Relaxed structures from a DFT study of S on Si's site at the perfect screw dislocation in Si (Fd-3m)

They can include metastable forms and reference structures, such as a clean host or a free molecule. Learned potentials proposed many of the starting structures, and made any amorphous part.

The defect in the dipole's cell (SSi575), relaxed in r2SCAN:
576
Lattice="20.3435 -18.8596 1.9249 19.8426 18.8596 -1.9245 0 0 15.3992" pbc="T T T"
Si 28.883 9.821 -0.932
Si 13.283 8.969 -0.694
Si 26.649 9.075 -0.712
Si 13.279 6.612 -0.625
Si 15.502 9.776 -0.558
Si 24.413 13.009 -0.568
Si 17.762 5.874 -0.455
Si 24.431 5.927 -0.506
Si 19.973 9.037 -0.488
Si 22.194 9.844 -0.524
Si 15.501 12.136 -0.537
Si 22.19 12.202 -0.483
Si 17.722 12.932 -0.453
Si 24.423 3.573 -0.361
Si 19.98 6.681 -0.438
Si 22.219 2.766 -0.272
Si 17.79 3.52 -0.311
Si 17.703 15.287 -0.332
Si 19.915 16.103 -0.304
Si 19.858 18.455 -0.065
Si 15.736 0.363 -0.024
Si 39.066 0.384 -0.01
Si 13.572 -0.454 0.052
Si 5.601 0.442 0.075
Si 28.778 0.566 0.297
Si 34.467 3.476 0.336
Si 24.642 -3.503 0.402
Si 13.504 -2.814 0.362
Si 32.221 2.712 0.43
Si 5.489 2.786 0.35
Si 26.861 -2.686 0.546
Si 11.319 -3.703 0.647
Si 7.72 3.511 0.604
Si 11.303 -6.023 0.724
Si 7.711 5.886 0.7
Si 29.142 -6.666 0.837
Si 29.982 6.745 0.925
Si 9.925 6.655 1.048
Si 9.924 9.019 0.968
Si 29.998 9.082 0.974
Si 9.05 -6.683 1.055
Si 31.355 -5.89 1.174
Si 27.739 6.027 1.221
Si 12.159 9.765 1.186
Si 31.344 -3.512 1.261
Si 14.409 5.846 1.348
Si 25.541 9.852 1.259
Si 25.544 12.216 1.31
Si 6.767 -2.664 1.379
Si 12.207 2.678 1.352
Si 27.643 3.711 1.35
Si 16.632 6.644 1.442
Si 23.319 6.709 1.428
Si 16.626 9 1.383
Si 23.314 9.066 1.388
Si 18.847 9.803 1.434
Si 14.378 12.916 1.374
Si 4.549 -3.487 1.497
Si 33.575 -2.782 1.497
Si 14.427 3.487 1.498
Si 21.101 5.903 1.497
Si 18.841 12.158 1.467
Si 21.059 12.965 1.463
Si 10.289 -0.55 1.604
Si 25.496 2.802 1.597
Si 21.116 3.547 1.641
Si 21.035 15.319 1.592
Si 18.908 2.734 1.653
Si 33.464 -0.434 1.757
Si 23.33 -0.384 1.933
Si 2.203 0.416 1.894
Si 12.407 0.354 1.885
Si 18.988 0.384 1.914
Si 25.49 0.439 1.865
Si 35.694 0.363 1.878
Si 16.782 -0.433 1.96
Si 6.682 -0.338 2.022
Si 19.141 -16.125 2.15
Si 21.358 -15.307 2.181
Si 21.275 -3.543 2.214
Si 16.831 -2.786 2.189
Si 35.629 2.707 2.205
Si 21.344 -12.953 2.323
Si 19.085 -6.704 2.338
Si 21.303 -5.897 2.35
Si 14.62 -3.591 2.292
Si 23.484 -2.726 2.263
Si 4.36 3.575 2.273
Si 16.874 -12.223 2.364
Si 23.563 -12.148 2.402
Si 16.87 -9.865 2.419
Si 23.562 -9.791 2.437
Si 19.091 -9.06 2.377
Si 14.63 -5.946 2.421
Si 14.651 -13.026 2.454
Si 25.787 -6.627 2.514
Si 10.156 -2.773 2.515
Si 31.14 3.48 2.536
Si 12.404 -9.09 2.629
Si 25.782 -8.983 2.576
Si 12.415 -6.742 2.635
Si 28.035 -3.492 2.584
Si 28.024 -5.861 2.701
Si 8.817 2.869 2.651
Si 31.141 5.846 2.72
Si 28.793 0.567 2.818
Si 8.715 0.564 2.929
Si 28.876 9.862 2.944
Si 7.933 -5.864 3.048
Si 11.058 5.851 3.042
Si 32.506 -6.742 3.096
Si 28.892 2.873 3.117
Si 7.947 -3.496 3.158
Si 30.245 -2.767 3.214
Si 11.063 3.484 3.183
Si 13.283 6.637 3.23
Si 26.647 6.735 3.199
Si 13.276 8.999 3.161
Si 26.65 9.089 3.175
Si 15.505 9.776 3.29
Si 22.191 9.837 3.327
Si 15.502 12.129 3.307
Si 24.41 12.998 3.273
Si 34.712 -3.586 3.41
Si 17.756 5.869 3.394
Si 24.428 5.939 3.359
Si 19.977 6.675 3.411
Si 19.97 9.032 3.361
Si 22.188 12.194 3.366
Si 17.72 12.935 3.395
Si 36.926 -2.786 3.528
Si 3.401 -2.72 3.477
Si 15.565 2.698 3.483
Si 17.78 3.512 3.541
Si 24.415 3.585 3.513
Si 17.703 15.29 3.512
Si 19.914 16.104 3.547
Si 22.219 2.768 3.599
Si 36.881 -0.431 3.746
Si 26.766 -0.339 3.73
Si 3.251 -0.379 3.807
Si 15.608 0.355 3.836
Si 22.288 0.416 3.848
Si 32.495 0.363 3.816
Si 39.088 0.383 3.81
Si 19.848 18.454 3.8
Si 13.383 -0.46 3.934
Si 20.1 -0.404 3.87
Si 5.414 0.436 3.892
Si 22.492 -16.094 4.08
Si 18.012 -15.346 4.106
Si 17.95 -3.572 4.13
Si 20.161 -2.756 4.11
Si 30.38 -0.546 4.124
Si 24.634 -3.488 4.248
Si 13.492 -2.804 4.211
Si 5.477 2.795 4.197
Si 34.51 3.486 4.207
Si 18.003 -12.99 4.264
Si 24.687 -12.931 4.328
Si 20.224 -12.182 4.258
Si 20.217 -9.824 4.304
Si 22.44 -9.018 4.348
Si 15.753 -6.73 4.333
Si 22.436 -6.659 4.299
Si 17.971 -5.927 4.258
Si 13.528 -12.245 4.431
Si 15.752 -9.087 4.362
Si 24.658 -5.85 4.396
Si 26.854 -2.666 4.365
Si 32.287 2.682 4.373
Si 26.909 -12.149 4.502
Si 13.533 -9.892 4.502
Si 26.909 -9.794 4.516
Si 11.26 -3.526 4.462
Si 7.66 3.687 4.488
Si 11.264 -5.9 4.562
Si 7.669 6.006 4.566
Si 29.145 -6.683 4.69
Si 30.018 6.646 4.721
Si 29.138 -9.042 4.763
Si 9.928 9.027 4.82
Si 30.017 9.012 4.786
Si 9.043 -6.644 4.93
Si 9.921 6.669 4.894
Si 31.399 -6.021 5.009
Si 31.413 -3.702 5.075
Si 27.801 5.887 5.064
Si 12.157 9.776 5.064
Si 25.526 9.877 5.117
Si 6.776 -2.698 5.203
Si 12.213 2.649 5.23
Si 27.816 3.513 5.174
Si 14.407 5.833 5.195
Si 16.625 9 5.235
Si 23.309 9.069 5.244
Si 25.528 12.23 5.17
Si 14.39 12.893 5.229
Si 4.554 -3.504 5.337
Si 33.603 -2.821 5.344
Si 16.63 6.641 5.294
Si 23.313 6.712 5.288
Si 18.848 9.804 5.283
Si 18.843 12.161 5.314
Si 21.064 12.97 5.312
Si 8.694 0.532 5.45
Si 25.583 2.79 5.416
Si 14.431 3.47 5.351
Si 21.096 5.907 5.351
Si 21.043 15.327 5.439
Si 18.904 2.737 5.506
Si 21.113 3.552 5.501
Si 33.678 -0.463 5.63
Si 6.576 -0.373 5.729
Si 18.969 0.384 5.742
Si 25.69 0.444 5.678
Si 35.84 0.357 5.729
Si 16.78 -0.436 5.765
Si 23.465 -0.372 5.775
Si 2.208 0.414 5.789
Si 12.303 0.323 5.88
Si 19.165 -16.126 5.987
Si 21.377 -15.314 6.025
Si 16.824 -2.787 6.031
Si 35.692 2.7 6.045
Si 14.614 -3.597 6.138
Si 21.29 -3.53 6.068
Si 23.506 -2.715 6.121
Si 4.366 3.576 6.126
Si 21.354 -12.958 6.169
Si 16.88 -12.214 6.215
Si 19.097 -9.052 6.23
Si 19.092 -6.695 6.192
Si 21.312 -5.887 6.202
Si 14.659 -13.018 6.313
Si 23.573 -12.154 6.251
Si 16.876 -9.857 6.272
Si 23.565 -9.797 6.286
Si 14.63 -5.952 6.263
Si 12.404 -9.093 6.449
Si 25.791 -9.014 6.419
Si 12.407 -6.736 6.437
Si 25.785 -6.651 6.358
Si 28.009 -3.499 6.406
Si 8.822 2.756 6.357
Si 31.131 3.474 6.443
Si 28.01 -5.866 6.543
Si 10.164 -2.883 6.509
Si 30.361 -0.577 6.644
Si 31.14 5.841 6.586
Si 10.268 -0.577 6.783
Si 28.898 9.793 6.776
Si 7.915 -5.856 6.92
Si 30.26 -2.884 6.917
Si 11.041 5.847 6.885
Si 32.504 -6.729 6.995
Si 7.916 -3.492 7.046
Si 11.028 3.479 7.005
Si 26.663 6.717 6.998
Si 13.282 8.967 7.008
Si 26.658 9.067 6.991
Si 28.93 2.77 7.124
Si 13.277 6.611 7.075
Si 15.503 9.77 7.145
Si 24.409 13.012 7.136
Si 17.76 5.876 7.247
Si 24.446 5.925 7.198
Si 19.97 9.04 7.214
Si 22.19 9.847 7.18
Si 15.505 12.127 7.168
Si 22.186 12.205 7.22
Si 17.724 12.929 7.248
Si 34.731 -3.621 7.252
Si 3.418 -2.721 7.321
Si 15.575 2.705 7.341
Si 24.482 3.571 7.35
Si 19.979 6.684 7.265
Si 36.935 -2.799 7.382
Si 22.259 2.768 7.434
Si 17.783 3.522 7.394
Si 17.708 15.283 7.367
Si 19.918 16.101 7.396
Si 32.418 0.304 7.499
Si 36.907 -0.45 7.627
Si 19.863 18.452 7.633
Si 3.378 -0.376 7.668
Si 20.086 -0.402 7.696
Si 26.674 -0.363 7.723
Si 15.734 0.362 7.677
Si 22.295 0.414 7.653
Si 39.088 0.38 7.677
Si 13.57 -0.455 7.753
Si 5.601 0.442 7.774
Si 22.501 -16.091 7.935
Si 18.055 -15.339 7.948
Si 17.944 -3.565 7.977
Si 20.156 -2.753 7.956
Si 28.798 0.539 7.994
Si 5.488 2.787 8.049
Si 34.554 3.47 8.021
Si 18.018 -12.986 8.109
Si 20.234 -12.178 8.103
Si 22.439 -6.661 8.149
Si 17.965 -5.922 8.107
Si 24.649 -3.501 8.101
Si 13.503 -2.815 8.063
Si 24.69 -12.928 8.188
Si 20.224 -9.823 8.151
Si 15.75 -9.085 8.213
Si 22.445 -9.018 8.196
Si 15.746 -6.727 8.185
Si 24.662 -5.859 8.243
Si 26.871 -2.689 8.241
Si 32.355 2.615 8.181
Si 13.524 -12.234 8.282
Si 11.318 -3.705 8.347
Si 7.719 3.511 8.303
Si 26.905 -12.127 8.401
Si 13.523 -9.87 8.351
Si 26.908 -9.776 8.394
Si 11.306 -6.025 8.424
Si 7.71 5.886 8.4
Si 29.144 -6.668 8.536
Si 29.143 -9.032 8.616
Si 30.039 6.621 8.608
Si 9.924 6.655 8.749
Si 9.924 9.02 8.669
Si 30.032 8.997 8.658
Si 9.058 -6.7 8.761
Si 31.361 -5.904 8.874
Si 27.776 5.995 8.915
Si 12.159 9.764 8.889
Si 31.36 -3.529 8.957
Si 27.825 3.679 9.042
Si 14.407 5.846 9.048
Si 25.545 9.847 8.959
Si 25.545 12.212 9.009
Si 6.763 -2.659 9.083
Si 12.201 2.678 9.052
Si 16.629 6.645 9.145
Si 23.325 6.707 9.127
Si 16.623 9.002 9.09
Si 23.317 9.064 9.086
Si 18.844 9.805 9.137
Si 14.382 12.907 9.081
Si 4.545 -3.485 9.2
Si 33.612 -2.86 9.175
Si 14.421 3.487 9.198
Si 21.104 5.902 9.196
Si 18.838 12.16 9.171
Si 21.056 12.967 9.166
Si 10.286 -0.55 9.304
Si 18.914 2.734 9.348
Si 25.611 2.798 9.29
Si 21.126 3.546 9.334
Si 21.031 15.321 9.297
Si 33.548 -0.528 9.382
Si 35.75 0.33 9.55
Si 23.347 -0.378 9.635
Si 2.207 0.416 9.594
Si 12.404 0.353 9.585
Si 18.988 0.384 9.613
Si 25.516 0.438 9.568
Si 16.782 -0.434 9.66
Si 6.678 -0.335 9.726
Si 19.193 -16.127 9.83
Si 35.745 2.679 9.84
Si 21.393 -15.303 9.875
Si 21.282 -3.539 9.913
Si 16.831 -2.787 9.889
Si 21.351 -12.949 10.022
Si 19.089 -6.701 10.038
Si 21.307 -5.893 10.05
Si 14.619 -3.594 9.993
Si 23.494 -2.721 9.962
Si 4.365 3.577 9.976
Si 14.667 -13.031 10.148
Si 16.887 -12.222 10.06
Si 23.569 -12.143 10.102
Si 16.875 -9.864 10.12
Si 23.568 -9.785 10.137
Si 19.097 -9.058 10.077
Si 14.63 -5.95 10.122
Si 25.796 -6.618 10.214
Si 10.154 -2.774 10.214
Si 31.221 3.413 10.247
Si 12.412 -9.098 10.328
Si 25.788 -8.976 10.276
Si 12.415 -6.748 10.335
Si 28.054 -3.474 10.284
Si 28.035 -5.848 10.401
Si 8.813 2.87 10.352
Si 28.81 0.572 10.516
Si 31.188 5.799 10.485
Si 8.712 0.564 10.63
Si 28.889 9.829 10.618
Si 7.934 -5.868 10.744
Si 11.058 5.851 10.743
Si 32.507 -6.744 10.802
Si 7.946 -3.498 10.856
Si 30.277 -2.746 10.905
Si 28.977 2.854 10.921
Si 11.06 3.484 10.884
Si 13.282 6.637 10.932
Si 26.665 6.713 10.893
Si 13.275 9 10.865
Si 26.66 9.071 10.864
Si 15.502 9.78 10.997
Si 22.191 9.837 11.023
Si 15.497 12.137 11.021
Si 24.409 12.998 10.971
Si 34.72 -3.598 11.122
Si 17.756 5.868 11.092
Si 24.439 5.932 11.052
Si 19.975 6.675 11.108
Si 19.97 9.032 11.059
Si 22.188 12.194 11.064
Si 17.716 12.938 11.102
Si 36.933 -2.795 11.231
Si 3.397 -2.718 11.18
Si 15.563 2.697 11.178
Si 17.779 3.511 11.234
Si 24.451 3.578 11.187
Si 17.697 15.294 11.226
Si 22.242 2.767 11.279
Si 19.908 16.106 11.254
Si 26.781 -0.332 11.442
Si 32.61 0.233 11.41
Si 3.246 -0.377 11.512
Si 36.894 -0.442 11.45
Si 15.606 0.354 11.534
Si 22.293 0.416 11.545
Si 39.096 0.379 11.512
Si 19.838 18.456 11.514
Si 13.381 -0.461 11.633
Si 20.103 -0.404 11.566
Si 5.409 0.44 11.595
Si 22.5 -16.094 11.784
Si 18.092 -15.344 11.787
Si 17.951 -3.573 11.829
Si 20.162 -2.757 11.809
Si 30.421 -0.503 11.814
S 32.585 2.487 11.792
Si 34.656 3.451 11.798
Si 24.641 -3.483 11.947
Si 13.49 -2.806 11.91
Si 5.474 2.798 11.904
Si 18.009 -12.992 11.963
Si 24.688 -12.929 12.029
Si 20.229 -12.179 11.959
Si 20.22 -9.823 12.004
Si 22.443 -9.016 12.048
Si 15.754 -6.733 12.035
Si 22.439 -6.657 11.999
Si 17.971 -5.929 11.958
Si 13.542 -12.245 12.122
Si 15.754 -9.092 12.063
Si 24.662 -5.846 12.096
Si 26.863 -2.661 12.068
Si 26.911 -12.146 12.203
Si 13.535 -9.891 12.207
Si 26.911 -9.791 12.217
Si 11.258 -3.529 12.16
Si 7.659 3.687 12.191
Si 11.264 -5.904 12.259
Si 7.67 6.007 12.266
Si 29.146 -6.677 12.391
Si 30.021 6.656 12.446
Si 29.139 -9.037 12.464
Si 9.928 9.03 12.52
Si 30.008 9.017 12.482
Si 9.048 -6.668 12.61
Si 9.922 6.671 12.594
Si 31.397 -6.01 12.71
Si 31.405 -3.687 12.781
Si 27.803 5.876 12.771
Si 12.157 9.783 12.764
Si 25.529 9.872 12.805
Si 6.775 -2.696 12.899
Si 12.214 2.648 12.928
Si 27.785 3.503 12.913
Si 14.408 5.832 12.895
Si 16.626 8.999 12.936
Si 23.311 9.066 12.936
Si 25.531 12.226 12.861
Si 14.377 12.925 12.934
Si 4.553 -3.504 13.036
Si 33.589 -2.799 13.036
Si 14.433 3.469 13.05
Si 21.094 5.905 13.044
Si 16.631 6.64 12.993
Si 23.312 6.709 12.977
Si 18.849 9.803 12.983
Si 18.844 12.161 13.016
Si 21.065 12.97 13.011
Si 25.552 2.795 13.123
Si 21.043 15.326 13.141
Si 8.694 0.533 13.15
Si 18.904 2.734 13.193
Si 21.113 3.55 13.179
Si 6.575 -0.371 13.427
Si 33.678 -0.43 13.363
Si 35.85 0.349 13.434
Si 18.968 0.383 13.438
Si 25.685 0.451 13.384
Si 16.779 -0.437 13.462
Si 23.463 -0.374 13.474
Si 2.2 0.414 13.495
Si 12.303 0.323 13.579
Si 19.174 -16.131 13.698
Si 21.383 -15.315 13.733
Si 16.824 -2.788 13.729
Si 14.614 -3.598 13.837
Si 21.287 -3.535 13.767
Si 23.504 -2.717 13.82
Si 35.645 2.683 13.766
Si 4.359 3.576 13.833
Si 21.354 -12.959 13.872
Si 16.862 -12.249 13.918
Si 19.087 -9.067 13.93
Si 19.086 -6.706 13.892
Si 21.307 -5.893 13.902
Si 14.616 -13.05 14.016
Si 23.573 -12.153 13.952
Si 16.861 -9.879 13.974
Si 23.565 -9.797 13.986
Si 14.628 -5.953 13.962
Si 12.397 -9.094 14.15
Si 25.792 -9.012 14.12
Si 12.405 -6.736 14.136
Si 25.786 -6.649 14.058
Si 28.007 -3.49 14.111
Si 8.824 2.756 14.058
Si 28.01 -5.859 14.245
Si 10.165 -2.884 14.206
Si 30.876 3.622 14.2
Si 30.361 -0.538 14.34
Si 31.072 5.925 14.372
Si 10.268 -0.578 14.482
Si 7.917 -5.861 14.602
Si 30.252 -2.852 14.617
Si 11.042 5.848 14.585
Si 32.499 -6.72 14.697
Si 7.917 -3.497 14.734
Si 11.031 3.479 14.705
Si 26.646 6.726 14.689
Si 28.807 2.83 14.922
Si 34.701 -3.575 14.973
Si 3.418 -2.721 15.02
Si 15.58 2.705 15.038
Si 36.918 -2.784 15.092
Si 32.387 0.379 15.21
Si 22.284 0.413 15.349
Si 3.377 -0.377 15.369
Si 20.079 -0.406 15.393
Si 26.666 -0.357 15.429
Si 36.879 -0.436 15.361
Si 22.491 -16.092 15.649
Si 18.023 -15.343 15.643
Si 17.941 -3.569 15.675
Si 20.152 -2.757 15.654
Si 18.006 -12.992 15.815
Si 20.226 -12.184 15.802
Si 22.435 -6.665 15.849
Si 17.961 -5.926 15.806
Si 24.689 -12.929 15.889
Si 20.218 -9.828 15.852
Si 15.739 -9.091 15.914
Si 22.44 -9.022 15.895
Si 15.742 -6.732 15.884
Si 24.657 -5.862 15.943
Si 13.48 -12.245 16.002
Si 13.511 -9.878 16.049
Si 26.904 -12.127 16.101
Si 26.907 -9.776 16.094
Si 29.143 -9.031 16.315
